With DFT (PBE), we obtain for the 2H-Si0.5Ge0.5 (11-20) surface (11.9 Å thick hydrogen-passivated film) an ionization energy of 4.51 eV.

Calculations on the (001) surface of C54 TiSi2 (space group Fddd) (4.2 Å film) with r2SCAN meta-GGA yield a workfunction of 3.86 eV. In experiments on TiSi2 (Fddd), the work function is 3.95 eV.

Calculations on the orthorhombic MoGe2 (100) surface (9.5-Å-thick slab) with DFT (PBE) yield a surface formation energy of 1.75 J m-2.

With DFT (PBE), we obtain for a (100) film of TiSi (about 10 Å thick) a workfunction of 2.98 eV.

Calculations on the Cr1 Mn1 Te2 (10-10) surface (space group P-3m1) (14.2-Å-thick slab) with DFT (PBEsol) yield a D(E) averaged from about 0.2 eV below to about 0.2 eV above EF of 0.567 states/eV per atom, a spin polarization near EF of 0.96 % and a largest local spin magnetic moment μ_spin of 3.797 μ_B.

Calculations on C3 Hf2 Nb1 (space group Immm) with DFT (PBEsol) yield an average distance between Nb and its 6 nearest neighbours of 2.259 Å.

Calculations on a Ga substitutional on Ge (Ga_Ge) in Ge1 Si1 Ti2 Y2 (space group P4mm) (1/4 substitution) with DFT (PBE) yield a D(E) averaged from about 0.4 eV below to about 0.4 eV above EF of 1.082 states/eV per atom.

With HSE06@PBE, we obtain for an Au substitutional on Be (Au_Be) in Be1 O2 Zn1 (space group I-42d) (1/8 substitution) a calculated max. energy gap near EF of 1.614 eV, a calculated HOMO-LUMO energy gap ΔEHL of 1.231 eV, a total spin moment ms of the cell of 1 μ_B and a largest local spin magnetic moment μ_spin of 0.318 μ_B.

With PET-OMat-S (machine-learned potential), we obtain for a Pd substitutional on Pt (Pd_Pt) in Cl4 Pt1 Rb2 (space group P4/mmm) (1/4 substitution) a substitution energy E_sub of -0.30 eV.

With DFT (PBEsol), we obtain for ordered In0.5Al0.5Sb (space group P3m1) a cell parameter a of 4.484 Å and a c-axis length of 21.97 Å.

Calculations on Cd3 Ga2 Ge1 O8 (space group Cm) with PBE+D3(BJ) (remark: doubtful) yield a hole effective mass mh* harmonically averaged over directions of 3.179 mₑ.

Calculations on the ordered Mg0.75Cd0.25 (111) surface (space group Pm-3m) (7.5-Å-thick slab) with DFT-LDA yield a calculated electronic band gap of 0.00 eV.